With r2SCAN meta-GGA, we obtain for an O atom (bonded to 4 In; 3.74 Å from the defect) at an O vacancy (charge +2; the missing O was bonded to 2 In and 1 Ga; nearest metals Ga at 1.9 Å, In at 2.5 Å, In at 2.8 Å, In at 3.2 Å and In at 3.6 Å) in amorphous In-Ga oxide (In:Ga = 2:1) (remark: such values missed their lab check; a learned potential made the glass; includes a lasting rearrangement of the glass) a ¹⁷O quadrupolar coupling constant C_Q of -2.31 MHz and an EFG tensor asymmetry of 0.85.
Calculations on an O atom (bonded to 2 In and 2 Zn; 2.90 Å from the defect) at an O vacancy with one H 3.9 Å away (charge -1; as H on metal; the missing O was bonded to 1 In and 3 Zn; the metals nearest to the vacant site are In at 1.7 Å, Zn at 1.8 Å, In at 2.4 Å, In at 2.5 Å and Zn at 3.2 Å) in amorphous In-Zn-O with In:Zn = 1:2 with HSE06 on r2SCAN geometries (remark: such values missed their lab check; a learned potential made the glass; it may ionize in a larger cell; metals trap two of the electrons, and in HSE06 such forms are almost never as stable as charge +1; includes a lasting rearrangement of the glass) yield a ¹⁷O quadrupolar coupling constant C_Q of -2.98 MHz.